Task: estimate the r2SCAN+rVV10 with HSE06 band edges result for the Se vacancy (VSe) in ordered CdSe0.8S0.2 (space group P3m1) (on the 1b lattice site, (x, y, z) = (1/3, 2/3, 0.82)) (remark: further charges may be stable).
Answer: PL FWHM (300 K, hole capture, initial charge +1) 0.37 eV

Q: What does r2SCAN give for calcium bismuth chromium oxide (CaBiCr2O8) (space group I-4m2)?
A: The density of states at the Fermi level with spin-orbit coupling is 0.26 per eV per atom.

Q: What does r2SCAN with HSE06 band edges give for the Zn vacancy (VZn) in copper zinc indium sulfide (CuZn3InS5) (space group P1) (on the 1a site, fractional coordinates 0.99, 0.4, 0.79) (remark: further charges may be stable)?
A: The spectral width of the emission at T = 300 K (e⁻ capture, initial q = -1) is 0.23 eV.

Q: What does r2SCAN with HSE06 band edges give for a native O interstitial (O_{i}) in bismuth copper tungsten oxide (BiCuW2O8) (space group P-1) (remark: further charges may be stable)?
A: The zero-phonon transition energy for electron capture by the q = -1 defect is 1.73 eV, the reorganization energy for electron capture by the q = -1 defect is 0.45 eV, the average phonon energy for electron capture in charge state -1 is 54 meV, the Huang–Rhys factor S (lower bound, electron capture, q = -1) is 8.3, the classical CC-diagram barrier to nonradiative electron trapping by a defect of charge -1 is 0.91 eV and the luminescence band maximum for radiative capture of an electron by the defect with charge -1 is 1.28 eV.

Q: What does HSE06 give for spinel Sc2MgSe4(111) surface (space group Fd-3m) (terminated by half a plane of Sc over Mg, from the bulk band edges)?
A: The CBM depth below vacuum is 3.67 eV.

Task: estimate the r2SCAN result for a dilute Au solute in Pt5Se4 (space group P21/c) (remark: it replaces Pt).
Answer: E_sol at the solubility limit 0.53 eV and ΔV 3.2 Å³ per solute atom

Q: What does r2SCAN+rVV10 give for AgGeH2F8 (space group P-1)?
A: The magnetization M is 0.00 Bohr magnetons per atom.

Task: estimate the r2SCAN result for a random alloy of NiSi0.25Ge0.75 (space group Pnma).
Answer: ΔH_f -0.31 eV atom⁻¹